First-principles data

ordered Ba0.5Sr0.5SbO3 [Cm], in the unit cell of BaSrBi2O6 | DFT (r2SCAN) | strong-absorption onset (α = 10 μm⁻¹) 2.102 eV | reflectance at 589 nm 30.13 % | n(589 nm) 3.360 | extinction coefficient at 589 nm 0.478 | n(193 nm) 1.988 | extinction coefficient at 193 nm 0.943
CuPS3 [P42/mnm], at 2 gigapascals | DFT (r2SCAN) | conduction-band effective mass 2.03 mₑ
Ga2AlZn3Au6Sr3 [F222], -1.5% biaxial strain parallel to (010) | SOGGA | electronic DOS in a window of about ±0.4 eV centered on the Fermi energy 0.458 states/eV per atom
BiPd2Y [Fm-3m] | TPSS | electronic DOS in a window of about ±0.4 eV centered on the Fermi energy 0.332 states/eV per atom
Pb2CGe [R3m], [0001] axis strained uniaxially by -1.5% | DFT (r2SCAN) | mean ε_trans 0.395 %
W4BC [P2/c] | OFR2 | electronic DOS in a window of about ±0.4 eV centered on the Fermi energy 0.442 states/eV per atom
Nb7V3 [C2/m] | SevenNet-l3i5 (machine-learned potential) | volume 16.9 Å³ per atom
C11b AlCr2, at 6 gigapascals | hybrid DFT (HSE06) | electronic DOS in a window of about ±0.2 eV centered on the Fermi energy 0.455 states/eV per atom | mean Fermi speed 5.031 10⁵ m/s